Simulation summary

Compound, Symmetry, System, Theory, Remark, Result
rhombohedral RaB2SnO6, "R-3, rhombohedral", "B_i⁰, 40-atom cell", r²SCAN, -, net spin moment of the cell 1 μB; largest spin moment on one atom 0.569 μB
monoclinic In5AlP6, "C2, monoclinic", "P_i⁰, 36-atom cell", r²SCAN, -, net spin moment of the cell 1 μB; largest spin moment on one atom 0.259 μB
trigonal AgAlS2, "P3m1, trigonal", "W_Ag, 1 in 9", GGA-PBEsol, "doubtful: the moment doesn't fit the electron count, so bands are partly filled on this k-mesh", net spin moment of the cell 2.482 μB; largest spin moment on one atom 1.099 μB
orthorhombic BaCu3O4, "Cmmm, orthorhombic", "Al_Cu (site 2 of 2), 1 in 12", GGA-PBEsol, doubtful, net spin moment of the cell 0.364 μB
triclinic BiTaO4, -, "Zr_Ta (site 2 of 2), 1 in 4", SOGGA11, "doubtful: the moment doesn't fit the electron count, so bands are partly filled on this k-mesh", net spin moment of the cell 0.848 μB; largest spin moment on one atom 0.158 μB
spinel ZnGa2O4, "Fd-3m, cubic", "Rh_Zn, 25% Rh", r²SCAN, -, net spin moment of the cell 3 μB; largest spin moment on one atom 2.011 μB
D019 Fe3Sn, -, "Pt_Sn, 1 in 6", r2SCAN+rVV10, doubtful, net spin moment of the cell 47.53 μB
stannite Cu2CdSiTe4, -, "Ta_Cd, 20% Ta", HSE, -, net spin moment of the cell 1 μB; largest spin moment on one atom 0.911 μB
tetragonal LiAgAl2Se4, "I-4, tetragonal", "Ag_Al⁰ (site 1 of 2), 32-atom cell", r2SCAN+D4, "doubtful: the moment doesn't fit the electron count, so bands are partly filled on this k-mesh", net spin moment of the cell 1.335 μB; largest spin moment on one atom 0.178 μB
rhombohedral perovskite KNbO3, -, "Mn_Nb, 1 in 7", PBEsol+SOC, doubtful, net spin moment of the cell 4.008 μB
CaInGaF6, P312, "neutral H interstitial, 27-atom cell", r²SCAN, -, net spin moment of the cell 1 μB; largest spin moment on one atom 0.099 μB
monoclinic NaH4AsO5, "P21/m, monoclinic", "N_O (next to 1 As and 3 H), 5% N", LDA, -, net spin moment of the cell 1 μB
triclinic Cu3Nb2O8, "P-1, triclinic", "Zn_Nb, 1 in 4", r2SCAN+D3(BJ)-ATM, not the ground state, net spin moment of the cell 3 μB; largest spin moment on one atom 0.668 μB
ilmenite-type ZnSiO3, -, "W_Si, 1 in 8", BLYP, -, net spin moment of the cell 1.999 μB; largest spin moment on one atom 1.446 μB
Sr2AlNbO6, Fm-3m, "Ge substituting for Al, 1 in 4", GGA-PBEsol, doubtful, net spin moment of the cell 0.126 μB; largest spin moment on one atom 0.032 μB
2H-MoTe2, "P63/mmc, hexagonal", "Ag_Mo, 1 in 8", rVV10, "doubtful: the moment doesn't fit the electron count, so bands are partly filled on this k-mesh", net spin moment of the cell 0.778 μB; largest spin moment on one atom 0.603 μB
tetragonal Zn4S2SeTe, "I-4, tetragonal", "As_Se, 1 in 5", r²SCAN, -, net spin moment of the cell 1 μB; largest spin moment on one atom 0.271 μB
ZnAl2O4 spinel, "Fd-3m, cubic", "Rh_Zn, 1 in 8", LDA, -, net spin moment of the cell 3 μB; largest spin moment on one atom 2.179 μB
tetragonal Cu2InBS4, "I-4, tetragonal", "P_S, 1 in 20", GGA-PBEsol, "doubtful: the moment doesn't fit the electron count, so bands are partly filled on this k-mesh", net spin moment of the cell 0.797 μB; largest spin moment on one atom 0.110 μB
monoclinic VMn2Se3, "Pm, monoclinic", "Fe_Mn (8-fold site), 1 in 8", GGA-PBEsol, -, net spin moment of the cell 1.001 μB; largest spin moment on one atom 3.796 μB
MgRh2NiN, P4/mmm, "Mn substituting for Ni, 1 in 6", HSEsol, -, net spin moment of the cell 2.044 μB; largest spin moment on one atom 3.324 μB
2H-WTe2, P63/mmc, "Ti substituting for W, 12.5% Ti", GGA-PBEsol, doubtful, net spin moment of the cell 0.000 μB; largest spin moment on one atom 0.000 μB
tetragonal BaZrO3, "I4/mcm, tetragonal", "Ga_Zr, 1 in 6", r²SCAN, doubtful, net spin moment of the cell 1.001 μB
monoclinic Sn3Si3N8, "C2, monoclinic", "Al_Si (site 2 of 2), 1 in 6", GGA-PBEsol, -, net spin moment of the cell 0.999 μB; largest spin moment on one atom 0.114 μB